Computed values

Calculations on the etch step *ReO2 + *O → ReO3(g) (the Re is an adatom, and takes O from the terrace) on Re(0001) with a terrace O coverage of 1.0 nm⁻² (in-plane supercell area: 1.05 nm2) with r2SCAN+rVV10 (remark: not checked against measurements; the open-shell product is less sure) yield a reaction energy to the separated products of 5.66 eV, an energy of the desorbed gaseous product relative to its adsorbed state of 4.85 eV and a ΔE_des of the volatile product from its most stable adsorbed configuration located of 4.90 eV.